Compound & Symmetry & System & Theory & Remark & Result \\
\hline
Al$_{2}$GeIn$_{2}$MgO$_{8}$ & Cm & - & HSE06 & - & computed band gap E$_{g}$ 2.9 eV \\
Cu$_{3}$Ta$_{2}$Ti$_{2}$ & P3m1 & - & r2SCAN & - & enthalpy of formation 0.0 eV/atom \\
Al$_{3}$AsGa$_{5}$N$_{7}$ & P3m1 & - & r2SCAN+rVV10 & - & average volume per atom 13 Å³/atom \\
Hf$_{3}$S$_{8}$Ti & - & two-dimensional structure, biaxial in-plane strain ε = -1.5% & HISS & - & computed band gap E$_{g}$ 1.8 eV \\
Ca2MgHgAs4 & I-4m2 & - & PBEsol & - & average volume per atom 22 Å³/atom \\
NpH2 & Fm-3m & - & HSE06 & not the ground state & computed band gap E$_{g}$ 0.0 eV \\
Hg$_{2}$Mg$_{2}$SSe$_{3}$ & R3m & +0.75% uniaxial deformation along [1$\bar{1}$00] & HSE06 & - & lattice constant a 4.266 Å; c 41.38 Å; theoretical density 5.522 g/cm^3; mean distance to the closest neighbouring atom 2.568 Å; shortest bond length from Se to its first coordination sphere 2.579 Å; longest Se bond length in the first coordination shell 2.672 Å \\
Ba$_{2}$In$_{7}$Sn & P$\bar{4}$m2 & -1% uniaxial deformation along [110] & PET-MAD-S 1.6 (machine-learned potential) & - & average volume per atom 30 Å³/atom \\
AgPt$_{6}$Zr & P4/mmm & ε$_{biax}$ = +2.4% in the (001) plane, all other strains zero & r2SCAN & doubtful & energy relative to the unstrained structure 26.27 meV/atom \\
As$_{2}$BaHfO$_{8}$ & P$\bar{3}$m1 & - & r2SCAN & - & CBM effective mass 0.49 m₀ \\
δ-Al$_{3}$Ni$_{2}$ & - & strained +0.75% in shear between [1$\bar{1}$00] and [0001] & rMS-RPBEl & - & D(E) averaged from about 0.2 eV below to about 0.2 eV above E$_{F}$ 0.261 states/eV per atom; energy relative to the unstrained structure 0.214 meV/atom; tangential stress 0.675 GPa \\
Ag$_{4}$Cu & Immm & - & r2SCAN & - & D(E) averaged from about 0.2 eV below to about 0.2 eV above E$_{F}$ 0.246 states/eV per atom; polycrystalline shear modulus in the Voigt-Reuss-Hill approximation 24.53 GPa; Young's modulus E in the Hill approximation 68.54 GPa; VRH Poisson's ratio 0.397; v$_{L}$ (polycrystal) 3.758 km/s; transverse acoustic velocity v$_{T}$ in polycrystalline form 1.554 km/s \\
Al$_{2}$CrGa & I4/mmm & - & vdW-DF-cx & doubtful: it includes the strain energy of another functional's geometry & enthalpy of formation -0.1 eV/atom \\
Mo$_{2}$Ta$_{2}$W$_{3}$ & R$\bar{3}$m & - & r2SCAN & - & average volume per atom 16 Å³/atom \\
PbZn3SSe3 & P3m1 & on the lattice of PbCd3SSe3 & r2SCAN & doubtful & CBM effective mass 0.23 m₀ \\
Ba$_{2}$NbO$_{6}$Tl & R$\bar{3}$ & - & HSE06 & doubtful & hole eff. mass (directional harmonic avg.) 0.678 m₀ \\
Bi$_{2}$NaO$_{6}$Ta & R3 & ordered R3 structure with 50% unlike-atom pairs & HSE06 & - & computed band gap E$_{g}$ 3.9 eV \\
AgAs$_{2}$Sc$_{3}$Te$_{2}$ & P$\bar{4}$m2 & - & optPBE-vdW & - & hole eff. mass (directional harmonic avg.) 1.472 m₀ \\
Co$_{5}$Ga$_{6}$Mn & Immm & - & PBEsol & - & lattice constant a 3.993 Å; b 5.816 Å; c 11.99 Å; theoretical density 9.159 g/cm^3; mean distance to the closest neighbouring atom 2.457 Å \\
Zr2Nb3CrN6 & P3m1 & - & PBEsol & - & computed band gap E$_{g}$ 0.0 eV \\
CuFeMn$_{8}$Ti$_{10}$ & I4/mmm & - & PBEsol & - & computed band gap E$_{g}$ 0.0 eV \\
CrNi6Ge & P4/mmm & - & r2SCAN & - & magnetization M 0.3 Bohr magnetons per atom \\
NiTaTi$_{2}$ & Ama2 & - & HSE06 & - & computed band gap E$_{g}$ 0.0 eV \\
As$_{2}$In$_{3}$Sb & P31m & - & HSE06 & - & computed band gap E$_{g}$ 0.0 eV \\